gas-phase insertion pathway from SnCl4 + SiH2 to Sn(SiH2Cl)Cl3 by ωB97X-D3(BJ) -> Sn···Cl distance for the cleaved bond in the product 3.67 Å, Sn-Cl Mayer BO (cleaved bond, product) 0.03, r(Sn–Si) for the bond formed in the product 2.53 Å, Mayer bond order of the new Sn-Si bond in the product 0.86, r(Si–Cl) for the bond formed in the product 2.04 Å, Mayer bond order of the new Si-Cl bond in the product 1.18
gaseous SnCl2(NH2), name: amidodichlorotin by ωB97X-D3(BJ) -> distance from central Sn to ligand Cl 2.330 Å, internuclear separation R(Sn–N) 2.024 Å, Cl-Sn-Cl bond angle 108 °, Cl–Sn–N valence angle 104 °
gaseous SnCl4(NHMe2), name: tetrachloro(dimethylamine)tin by ωB97X-D3(BJ) -> distance from central Sn to ligand Cl 2.324 Å, internuclear separation R(Sn–N) 2.328 Å, minimum Cl-Sn-Cl angle 95 °, widest angle at tin between two Sn–Cl bonds 122 °, narrowest Cl–Sn–N angle 84 °, largest angle subtended at Sn by Cl and N 179 °
gaseous SnCl3(SH) by PBE0-D3(BJ) -> Sn-Cl internuclear separation (center-ligand) 2.303 Å, Sn-S internuclear separation (center-ligand) 2.366 Å, central Sn atomic charge from intrinsic atomic orbitals 1.21 e, net atomic charge of the central tin atom by Bader partitioning 1.95 e